With HSE, we obtain for indium at the antimony position (InSb) in BiSbTe₃ (space group P2/m) (an ordered alloy) (remark: a further charge may be stable; a charge may not be stable; a lower state may be missing; this method missed its lab check) a minimum stable charge q_min of -2 e. With DD-RSH-CAM, we obtain for ruthenium at the aluminum position (RuAl) in GaAl₃P₄ (space group P4̄3m) (an ordered alloy) (remark: a charge may not be stable) a minimum stable charge q_min of -2 e. Calculations on argon at an interstitial site (Arᵢ) in YAG (yttrium aluminium garnet) with r2SCAN with HSE06 band edges (remark: the carriers may be the host's own; a lower state may be missing; a further charge may be stable) yield a minimum stable charge q_min of 0.00 e. Calculations on selenium at the fluorine position (SeF) in calcium difluoride (CaF₂) (space group Fm3̄m) with HSE (remark: a further charge may be stable; not checked against measurements) yield a minimum stable charge q_min of -1 e. Calculations on W on Mg's site in MgZnSe2 (space group P-4m2) (an ordered alloy) with DD-RSH-CAM yield a minimum stable charge q_min of -1 e. Calculations on Ru on Sc's site in cubic Sc2O3 (space group Ia-3) (on the 8a site with 6 O neighbours at a mean 2.12 Å) with DD-RSH-CAM (remark: a charge may not be stable; a further charge may be stable) yield a minimum stable charge q_min of -5 e. With DD-RSH-CAM, we obtain for tantalum at an interstitial site (Taᵢ) in silicon carbodiimide nitride (Si₂CN₄) (space group Aea2) (remark: a lower state may be missing; a charge may not be stable; a further charge may be stable; the carriers may be the host's own; this method missed its lab check) a minimum stable charge q_min of -4 e.